Calculations on Si2GeC (space group P-4m2, tetragonal) (under uniaxial strain of -1.6% in the [110] direction) with DFT (PBE) yield a volume of 15 Å³/atom.